Simulation summary

Task: estimate the r2SCAN meta-GGA result for Sn₂GeSi in R3m, rhombohedral.
Answer: magnetic moment 0.0 μB per atom

Task: estimate the r²SCANh result for Al₅Ag₂Li₃S₁₀ in Pna2₁, orthorhombic.
Answer: volume 20 Å³ per atom